Formula & Symmetry & Functional & Real part of the refractive index & Birefringence Δn \\
\hline
C2MnO6Sr & P63/m, no. 176 & HSE06, on the structure from r²SCAN+U, of the electrons alone, at long wavelengths & 1.648 & 0.169 \\
CuNa2O4Ti & C2/m, no. 12 & HSE06, on the structure from r²SCAN+U, of the electrons alone, at long wavelengths & 2.016 & 0.464 \\
O10Po2Ti3 & Pbcn, no. 60 & HSE06, of the electrons alone, at long wavelengths & 2.518 & 0.115 \\
B3Ba4C9Mg2N9O15 & R3, no. 146 & HSE06, of the electrons alone, at long wavelengths & 1.752 & 0.253 \\
B2O47Si18Zn8 & C2, no. 5 & r²SCAN, of the electrons alone, at long wavelengths & 1.545 & 0.037 \\
O4SeTi & P212121, no. 19 & r²SCAN, of the electrons alone, at long wavelengths & 2.160 & 0.103 \\
Mo3O14V2 & P1, no. 1 & r²SCAN+U, of the electrons alone, at long wavelengths & 2.328 & 0.531 \\
Ti5WO13 & P-1 & HSE06, of the electrons alone, at long wavelengths & 2.386 & 0.097 \\